Simulation summary

PBEsol on r2SCAN geometries predicts that solute V atoms in TiSi2 in No. 70 (chemical-potential range limited by precipitation of the pure elements or by vacancies forming spontaneously, without other compounds as competing phases) (remark: not checked against measurements) has an equilibrium activation energy of diffusion as an interstitial, from its most stable site (Ti-rich) of 3.08 eV and an equilibrium activation energy of diffusion as an interstitial, from its most stable site (Si-rich) of 5.09 eV. optB86b-vdW on r2SCAN geometries predicts that solute Pt atoms in NbC in No. 225 (chemical-potential range limited by precipitation of the pure elements or by vacancies forming spontaneously, without other compounds as competing phases) (remark: not checked against measurements; this route is in doubt) has an equilibrium activation energy of diffusion as an interstitial, from its most stable site (Nb-rich) of 7.20 eV and an equilibrium activation energy of diffusion as an interstitial, from its most stable site (C-rich) of 7.07 eV. RPBE on r2SCAN geometries gives solute Rh atoms in Ta4N5 in No. 87 (chemical-potential range limited by precipitation of the pure elements or by vacancies forming spontaneously, without other compounds as competing phases) (remark: not checked against measurements) an equilibrium activation energy of diffusion as an interstitial, from its most stable site (Ta-rich) of 6.05 eV and an equilibrium activation energy of diffusion as an interstitial, from its most stable site (N-rich) of 4.64 eV. DFT (r2SCAN) gives solute Cr atoms in MoN in No. 62 (chemical-potential range limited by precipitation of the pure elements or by vacancies forming spontaneously, without other compounds as competing phases) (remark: not checked against measurements; the perfect host can distort, which makes this less sure; this route is in doubt) an equilibrium activation energy of diffusion as an interstitial, from its most stable site (Mo-rich) of 8.22 eV and an equilibrium activation energy of diffusion as an interstitial, from its most stable site (N-rich) of 9.24 eV. optB86b-vdW on r2SCAN geometries gives dissolved Ge in Ti5Si3 in P63/mcm (rich limits set by the pure elements or spontaneous vacancies, ignoring other compounds) (remark: not checked against measurements) an equilibrium activation energy of diffusion as an interstitial, from its most stable site (Ti-rich) of 4.04 eV and an equilibrium activation energy of diffusion as an interstitial, from its most stable site (Si-rich) of 2.42 eV. PBEsol on r2SCAN geometries predicts that solute Mn atoms in ZrC in No. 225 (chemical-potential range limited by precipitation of the pure elements or by vacancies forming spontaneously, without other compounds as competing phases) (remark: not checked against measurements) has an equilibrium activation energy of diffusion as an interstitial, from its most stable site (Zr-rich) of 3.65 eV and an equilibrium activation energy of diffusion as an interstitial, from its most stable site (C-rich) of 4.62 eV. DFT (r2SCAN) predicts that dissolved Os in TaC in Fm-3m (rich limits set by the pure elements or spontaneous vacancies, ignoring other compounds) (remark: not checked against measurements) has an equilibrium activation energy of diffusion as an interstitial, from its most stable site (Ta-rich) of 8.35 eV and an equilibrium activation energy of diffusion as an interstitial, from its most stable site (C-rich) of 8.98 eV. PBEsol on r2SCAN geometries predicts that solute Cd atoms in MoP in No. 187 (chemical-potential range limited by precipitation of the pure elements or by vacancies forming spontaneously, without other compounds as competing phases) (remark: not checked against measurements) has an equilibrium activation energy of diffusion as an interstitial, from its most stable site (Mo-rich) of 6.63 eV and an equilibrium activation energy of diffusion as an interstitial, from its most stable site (P-rich) of 6.78 eV. RPBE on r2SCAN geometries gives solute Ni atoms in ZrSi2 in No. 63 (chemical-potential range limited by precipitation of the pure elements or by vacancies forming spontaneously, without other compounds as competing phases) (remark: not checked against measurements) an equilibrium activation energy of diffusion as an interstitial, from its most stable site (Zr-rich) of 2.90 eV and an equilibrium activation energy of diffusion as an interstitial, from its most stable site (Si-rich) of 2.88 eV. optB86b-vdW on r2SCAN geometries predicts that solute Ti atoms in V2N in No. 162 (chemical-potential range limited by precipitation of the pure elements or by vacancies forming spontaneously, without other compounds as competing phases) (remark: not checked against measurements; this route is in doubt) has an equilibrium activation energy of diffusion as an interstitial, from its most stable site (V-rich) of 6.53 eV and an equilibrium activation energy of diffusion as an interstitial, from its most stable site (N-rich) of 8.17 eV. RPBE on r2SCAN geometries predicts that solute Nb atoms in TaSi2 in No. 180 (chemical-potential range limited by precipitation of the pure elements or by vacancies forming spontaneously, without other compounds as competing phases) (remark: not checked against measurements) has an equilibrium activation energy of diffusion as an interstitial, from its most stable site (Ta-rich) of 6.31 eV and an equilibrium activation energy of diffusion as an interstitial, from its most stable site (Si-rich) of 7.65 eV. RPBE on r2SCAN geometries gives solute In atoms in Ta2N in No. 162 (chemical-potential range limited by precipitation of the pure elements or by vacancies forming spontaneously, without other compounds as competing phases) (remark: not checked against measurements) an equilibrium activation energy of diffusion as an interstitial, from its most stable site (Ta-rich) of 7.25 eV and an equilibrium activation energy of diffusion as an interstitial, from its most stable site (N-rich) of 8.43 eV. RPBE on r2SCAN geometries gives solute Sn atoms in HfN in No. 225 (chemical-potential range limited by precipitation of the pure elements or by vacancies forming spontaneously, without other compounds as competing phases) (remark: not checked against measurements) an equilibrium activation energy of diffusion as an interstitial, from its most stable site (Hf-rich) of 9.68 eV and an equilibrium activation energy of diffusion as an interstitial, from its most stable site (N-rich) of 10.45 eV. DFT (r2SCAN) predicts that solute Li atoms in Hf in No. 194 (remark: this method missed its lab check) has an equilibrium activation energy of diffusion as an interstitial, from its most stable site of 2.23 eV. DFT (r2SCAN) gives solute Ru atoms in HfC in No. 225 (chemical-potential range limited by precipitation of the pure elements or by vacancies forming spontaneously, without other compounds as competing phases) (remark: not checked against measurements) an equilibrium activation energy of diffusion as an interstitial, from its most stable site (Hf-rich) of 6.04 eV and an equilibrium activation energy of diffusion as an interstitial, from its most stable site (C-rich) of 7.49 eV. RPBE on r2SCAN geometries gives solute Fe atoms in IrSi in No. 62 (chemical-potential range limited by precipitation of the pure elements or by vacancies forming spontaneously, without other compounds as competing phases) (remark: not checked against measurements) an equilibrium activation energy of diffusion as an interstitial, from its most stable site (Ir-rich) of 2.44 eV and an equilibrium activation energy of diffusion as an interstitial, from its most stable site (Si-rich) of 3.77 eV.